Task: estimate the r²SCAN result for SrMg2Hg6 intermetallic (Immm, no. 71) ((001) biaxial strain, ε∥ = +3.6%, ε⊥ = 0).
Answer: avg. NN distance rNN 2.984 angstrom, distance from mercury to the closest atom in its first coordination shell 2.898 angstrom and distance from Hg to its farthest first-shell neighbor 4.012 angstrom

Q: What does r²SCAN give for La3SnN2 (I4/mmm) (on the lattice of La3SnO2)?
A: The avg. NN distance rNN is 2.593 angstrom and the avg. NN distance at the N site (5 neighbors) is 2.479 angstrom.

Task: estimate the r²SCAN result for ordered In0.5Ga0.5P0.25Sb0.75 (P-4m2, no. 115) (in the unit cell of In2Al2PSb3).
Answer: avg. NN distance rNN 2.646 angstrom and avg. NN distance at the Ga site (4 neighbors) 2.669 angstrom

Q: What does r²SCAN give for Ru8Co intermetallic (I4/mmm, no. 139) (in the unit cell of Fe8Co)?
A: The avg. NN distance rNN is 2.431 angstrom and the avg. NN distance at the Ru site (8 neighbors) is 2.479 angstrom.

Q: What does r²SCAN give for Rb2N2F (C2/m, no. 12) ([001], [010] shear strain component = +1.2%)?
A: The avg. NN distance rNN is 2.152 angstrom, the distance from rubidium to the closest atom in its first coordination shell is 2.806 angstrom and the distance from Rb to its farthest first-shell neighbor is 3.190 angstrom.

Task: estimate the HSE06 result for ordered Hg0.75Zn0.25S0.25Te0.75 (R3m, no. 160) ([11-20], [0001] shear strain component = +3.6%).
Answer: avg. NN distance rNN 2.593 angstrom, distance from mercury to the closest atom in its first coordination shell 2.619 angstrom and distance from Hg to its farthest first-shell neighbor 2.909 angstrom

Task: estimate the r²SCAN result for In6AsSb5 (Pmm2, no. 25) (in the unit cell of Ga6AsSb5).
Answer: avg. NN distance rNN 2.596 angstrom and avg. NN distance at the In site (4 neighbors) 2.625 angstrom

Task: estimate the r²SCAN result for lead manganese tungsten oxide (PbMnWO6) (P312, no. 149) (in the unit cell of BaMnWO6).
Answer: avg. NN distance rNN 1.999 angstrom and avg. NN distance at the Pb site (6 neighbors) 2.654 angstrom